We ran HSE06+D3(BJ) on a 2D sheet of TiSTe (R-3m, rhombohedral) (2-layer slab) and found that its work function Φ is 4.89 eV.

We ran OFR2 on the (110) facet of AuCu (Pm-3m, cubic) (10.8 Å thick) and found that its work function Φ is 4.86 eV.